First-principles data

[DFT-r2SCAN] Rh (Fm-3m), free-standing 0.83 nm diameter [100] nanowire, 15 atoms per repeat (remark: not checked against measurements; magnetic here, unlike the bulk, perhaps spuriously): energy per atom relative to the bulk crystal at 0 K = 1.181 eV atom⁻¹, (E − E_bulk)/A at 0 K (A the nominal surface area) = 2.86 J m-2
[DFT-r2SCAN] elemental tantalum (Ta) (Im-3m), free-standing 1.52 nm diameter [100] nanowire, periodic cell containing 33 atoms (remark: not checked against measurements): energy per atom relative to the bulk crystal at 0 K = 0.807 eV atom⁻¹, (E − E_bulk)/A at 0 K (A the nominal surface area) = 2.71 J m-2
[DFT-r2SCAN] WSi2 (I4/mmm), free-standing 1.19 nm thick (101) film, 12 atomic layers, both faces Si-terminated and cut 0.99 Å above the next W layer (remark: not checked against measurements): energy per atom relative to the bulk crystal at 0 K = 0.321 eV atom⁻¹, (E − E_bulk)/A at 0 K (A the nominal surface area) = 2.28 J m-2
[DFT-r2SCAN] titanium trialuminide (Al₃Ti) (I4/mmm), free-standing 1.07 nm thick (001) film, D022 structure, 5 atomic layers, both faces Al-terminated (remark: not checked against measurements): energy per atom relative to the bulk crystal at 0 K (excess atoms referenced to Al metal) = 0.249 eV atom⁻¹, 0 K surface excess energy per nominal area with a metallic Al reservoir for off-stoichiometric atoms = 1.37 J m-2
[DFT-r2SCAN] moly disilicide (MoSi₂) (I4/mmm), free-standing 0.39 nm thick (001) film, 3-atomic-layer slab, Si-terminated on both sides, unrelaxed spacing of 1.29 Å to the subsurface Mo layer (remark: not checked against measurements; the relaxation wasn't fully converged; magnetic here, unlike the bulk, perhaps spuriously): energy per atom relative to the bulk crystal at 0 K = 1.042 eV atom⁻¹, (E − E_bulk)/A at 0 K (A the nominal surface area) = 2.44 J m-2
[RPBE on rescaled r2SCAN geometries] Mo3Si (Pm-3n), free-standing 0.46 nm thick (111) film, 7 atomic layers, both faces Si-terminated (remark: not checked against measurements): formation energy per atom relative to the bulk compound at 0 K (chemical potential of excess atoms taken from silicon in the diamond structure) = 0.957 eV atom⁻¹, 0 K surface excess energy per nominal area with a diamond-cubic silicon reservoir for off-stoichiometric atoms = 2.37 J m-2
[r2SCAN on rescaled PBEsol geometries] platinum (Pt) (Fm-3m), free-standing 0.39 nm thick (100) film, number of atomic layers N = 2 (remark: not checked against measurements): energy per atom relative to the bulk crystal at 0 K = 1.006 eV atom⁻¹, (E − E_bulk)/A at 0 K (A the nominal surface area) = 2.07 J m-2
[DFT-r2SCAN] Mo (Im-3m), free-standing 3 nm thick (100) film, 19 atomic layers (remark: not checked against measurements): energy per atom relative to the bulk crystal at 0 K = 0.229 eV atom⁻¹, (E − E_bulk)/A at 0 K (A the nominal surface area) = 3.50 J m-2